Calculated properties

Task: estimate the optB88-vdW//rev-vdW-DF2 result for CH3N(CH2)NH2 adsorbed on Ru(0001) (remark: the same calculation in rev-vdW-DF2 missed its lab check).
Answer: ΔE_form with CH4, NH3 and H2 gases as the energy reference 1.74 eV

Task: estimate the DD-PBE0 result for O interstitial in amorphous InGaZnO4 (at a site where it rests at charge 0 as a peroxide ion, with O bonded to Ga at 1.96 Å, Zn at 2.07 Å, In at 2.38 Å, and O bonded to Ga at 2.05 Å, Ga at 2.12 Å, In at 2.38 Å, Fermi level at the conduction band minimum, against ½O2) (remark: a learned potential made the glass; not checked against measurements, and a related check on crystals missed; one site in one model; includes a lasting rearrangement of the glass).
Answer: defect formation energy E^f[X^q] for q = -2 -2.25 eV

Q: What does optB88-vdW//rev-vdW-DF2 give for adsorbed NHN on Mo(111) (remark: the same calculation in rev-vdW-DF2 missed its lab check)?
A: The formation energy w.r.t. NH3(g) + H2(g) is 0.29 eV.